r2SCAN gives low-density a-InGaZnO4 containing one V_O, ρ = 5.53 g cm⁻³ (N = 168 atoms, sample 1) (remark: a learned potential made the glass; not checked against measurements) a mean energy over all O sites, relative to the most stable form found (charge +2, each only locally relaxed) of 1.63 eV and a standard deviation of the energy over all O sites (charge +2, each only locally relaxed) of 0.73 eV.

r2SCAN gives interstitial H in amorphous In-Zn-O with an In/Zn atomic ratio of 1/5 (N = 150 atoms, sample 3) (remark: a learned potential made the glass; not checked against measurements) a mean energy over all O sites, relative to the most stable form found (charge +1) of 0.78 eV and a standard deviation of the energy over all O sites (charge +1) of 0.36 eV.

r2SCAN predicts that H interstitial in amorphous Ga2O3 (N = 180 atoms, sample 4) (remark: a learned potential made the glass; not checked against measurements) has a mean energy over all O sites, relative to the most stable form found (charge +1) of 0.73 eV and a standard deviation of the energy over all O sites (charge +1) of 0.41 eV.

r2SCAN predicts that amorphous indium gallium zinc oxide (In:Ga:Zn = 1:1:2 in atomic ratio) with interstitial hydrogen (N = 162 atoms, sample 6) (remark: a learned potential made the glass; not checked against measurements) has a mean energy over all O sites, relative to the most stable form found (charge +1) of 0.89 eV and a standard deviation of the energy over all O sites (charge +1) of 0.38 eV.